First-principles data

crystal & system & method & remark & result \\
\hline
hydroxylated anatase TiO2 (001) facet with 4.7 singly coordinated OH groups per nm² & surface Ti atom (bonded to 5 O, and to N of the adsorbate; 1.5 Å below the adsorbate-free surface's top heavy atom) beside intact adsorbed imidazole, coverage 0.78 per nm² & r2SCAN ΔSCF on r2SCAN+rVV10 geometries & the real surface's full reconstruction is left out; less sure for a transition metal in a compound & Ti 2p3/2 chemical shift referenced to the substrate's own Ti 2p3/2 line -0.02 eV; Ti 2p3/2 CLS in the initial-state approximation, relative to the substrate peak -0.15 eV; final-state component of the Ti 2p3/2 CLS (referenced to the substrate line) 0.13 eV \\
clean (100) surface of TiN & surface Ti atom (bonded to H and 5 N; 0.1 Å below the adsorbate-free surface's top heavy atom; one of 2 alike) beside intact adsorbed SiH3Cl, coverage 0.86 per nm² & r2SCAN ΔSCF on r2SCAN+rVV10 geometries & its lab check passed, but had no case like this; at best metastable, as a reacted form is lower & Ti 2p3/2 chemical shift referenced to the substrate's own Ti 2p3/2 line -0.01 eV; Ti 2p3/2 CLS in the initial-state approximation, relative to the substrate peak 0.04 eV; final-state component of the Ti 2p3/2 CLS (referenced to the substrate line) -0.05 eV \\
bare Ge(100), with buckled dimers (p(2×2)) & Ti atom (bonded to 4 N, and to Ge of the surface) of intact adsorbed Ti(NMe2)4, coverage 0.78 per nm² & HSE06 ΔSCF on r2SCAN+rVV10 geometries & not checked against measurements; less sure, as electrons probably drifted into a level that the hole pulls down; less sure for a transition metal in a compound & core-level Ti 2p3/2 binding-energy shift (relative to Ti bonded to 4 N in gaseous Ti(NMe2)4) -0.12 eV \\
hydroxylated wurtzite-phase ZnO(10-10) carrying 3.0 terminal and 3.0 bridging OH with 3.0 co-adsorbed H2O per nm² & Ti atom (in C9H21O3Ti; bonded to 3 O, and to O of the surface) of the adsorbed product of the step O-H* + Ti(OiPr)4 → O-Ti(OiPr)3* + iPrOH, coverage 0.75 per nm² & r2SCAN ΔSCF on r2SCAN+rVV10 geometries & not checked against measurements; the product may have lower forms; less sure, as electrons probably drifted into a level that the hole pulls down; less sure for a transition metal in a compound & core-level Ti 2p3/2 binding-energy shift (relative to Ti bonded to 4 O in gaseous Ti(OiPr)4) -0.95 eV; final-state (screening) part of the Ti 2p3/2 shift (relative to Ti bonded to 4 O in gaseous Ti(OiPr)4) -0.79 eV \\